Calculated properties

Within r2SCAN, He_{i} in C49-TiSi2 is found to have a binding energy of a single interstitial He atom of -4.08 eV, a change in cell volume induced by one extra helium atom of 10.1 Å^3 and a net cell magnetic moment change ΔM for one added He atom of 0.00 μB.
Within r2SCAN, monoclinic CsHgTe (No. 12) is found to have a total magnetic moment per atom of 0.00 μB/atom.
Within r²SCAN+rVV10, the (100) surface of CdC2O2N2H6I2 (P-1) is found to have an E_surf of 0.24 J/m2.
Within r²SCAN+rVV10, orthorhombic Y2MnS4 (No. 36) is found to have a shear elastic modulus of 37 GPa and an elastic modulus of 96 GPa.
Sc4V2O9 (P-3c1) was studied in HSE06, where its computed smallest direct gap equals 2.62 eV.
Within r2SCAN, monoclinic PbP7 (No. 14) is found to have a heat of formation of -0.05 eV atom⁻¹.
Within derived from a search for surface states (r²SCAN+rVV10), CuZn2InSe4 (I-42m) (remark: may differ on a face or cut of like energy) is found to have a bulk bandgap retention at the surface with a semilocal functional of 88 %.
Within r2SCAN, tetragonal MgZr (No. 123) is found to have a shear elastic modulus of 36 GPa and an elastic modulus of 92 GPa.